We ran HSE on Ca at the Y position next to Zr at the Y position (CaY–ZrY) in cubic Y₂O₃ (charge -1, spin 1/2, on the Y site with 6 O at a mean 2.28 Å and the Y site with 6 O at a mean 2.28 Å, about C1 symmetry, nucleus: Ca with 6 O at 2.35 to 2.44 Å, part of the defect, 3.57 Å from the atom with the most spin) and found that its ⁴³Ca nuclear quadrupole coupling constant is -4.17 MHz, its EFG asymmetry parameter η is 0.11 and its spin density integrated over the atom's Voronoi cell is 0.001 electrons.
When Ca at the Ga position next to Fe at the Ga position (CaGa–FeGa) in wurtzite GaN (P6₃mc) (charge -1, spin 5/2, about Cs symmetry, nucleus: Ca with 4 N at 2.22 to 2.24 Å, part of the defect, 3.17 Å from the atom with the most spin) is calculated with r²SCAN on HSE06 geometries, the ⁴³Ca nuclear quadrupole coupling constant is -0.44 MHz and the spin density integrated over the atom's Voronoi cell is 0.014 electrons.
We ran r²SCAN on HSE06 geometries on Ca at the Al position next to Ga at the Al position (CaAl–GaAl) in w-AlN (charge +1, spin 1, about C1 symmetry, nucleus: Ca with 5 N at 2.16 to 2.86 Å, part of the defect, 2.22 Å from the atom with the most spin) (remark: the sign means little, as η is near 1) and found that its ⁴³Ca nuclear quadrupole coupling constant is -3.18 MHz.
When Ca at the Al position next to Ge at the Al position (CaAl–GeAl) in corundum (Al₂O₃) (charge -1, spin 1/2, about C3 symmetry, nucleus: Ca with 6 O at 2.07 to 2.29 Å, part of the defect, 2.88 Å from the atom with the most spin) is calculated with r²SCAN on HSE06 geometries (remark: this charge is never the stable one), the ⁴³Ca nuclear quadrupole coupling constant is -5.15 MHz and the spin density integrated over the atom's Voronoi cell is -0.001 electrons.